Calculated properties

We ran MS0 on Ta substituting for Hf in CsRbAg2HfSe4 in P2 (1 in 4) (remark: doubtful: the moment doesn't fit the electron count, so bands are partly filled on this k-mesh) and found that its cell spin magnetic moment is 0.836 μ_B and its largest single-site spin moment (m_max) is 0.482 μ_B.
We ran vdW-DF-cx on a slab model of the (010) surface of Ga (roughly 12 angstroms thick) and found that its electron work function is 4.20 eV.
When the (001) Ti2IrO5 surface in #12 (slab thickness = 9.7 Å) is calculated with HSE06, the largest single-site spin moment (m_max) is 0.627 μ_B.
We ran PBEsol on the (10-10) hexagonal U3O8 surface (slab thickness = 5.9 Å) and found that its surface formation energy is 0.85 J/m^2.
When the (11-20) ordered In0.6Ga0.4P0.8Sb0.2 surface in #160 (slab thickness = 4.1 Å) is calculated with N12-SX, the EA is 3.33 eV.
We ran PBEsol on the (010) surface of InAl4As3Sb2 in Cm (8.4 Å film) and found that its EA is 4.21 eV.
We ran r²SCAN on KLiNb2O6 in R3 and found that its average volume per atom is 12.5 Å³ per atom.
We ran PBEsol on Mo substituting for Fe (site 1 of 4) in ScTi3Fe8 in R3m (1 in 24) (remark: doubtful) and found that its ΔE_sub is 0.88 eV.
We ran PET-OMAD-S+D3(BJ) (machine-learned potential) on ordered K2.5Li0.5Sb in #166 and found that its bulk elastic modulus is 16 GPa.
When substitutional Zr in bcc W (1 out of 32) is calculated with OFR2 (remark: doubtful), the ΔE_sub is -0.09 eV.
We ran PBEsol+SOC on a Sb dopant on a S site in Mg6SSe5 in #12 (1 out of 4) (remark: doubtful) and found that its cell spin magnetic moment is 0.313 μ_B, its largest single-site spin moment (m_max) is 0.056 μ_B and its magnitude of the largest atomic orbital magnetic moment is 0.016 μ_B.
We ran PBEsol on a neutral vacancy on the O sublattice (site 4 of 4) in Gd3AlO6 in #36 (40-atom simulation cell) and found that its average nearest-neighbor outward relaxation at the defect site is 0.045 Å and its maximum atomic displacement in the host lattice is 0.082 Å.
When Ba3Au8Sn3 in #2 is calculated with LDA, the DOS near E_F (about ±0.4 eV) is 0.409 states/eV per atom.
We ran r²SCAN on a W dopant on a Ti site in TiAu2 in #139 (1 out of 9) and found that its ΔE_sub is 3.21 eV.
We ran MACE-MPA-0 (machine-learned potential) on Ag12In3Au in Fmm2 and found that its speed of sound (shear waves, polycrystal) is 1.494 km/s and its θ_D from elastic constants is 188.5 K.
We ran PBEsol on the (100) K2CuVSe4 surface in #70 (slab thickness = 4.2 Å) and found that its VBM depth below vacuum is 3.83 eV.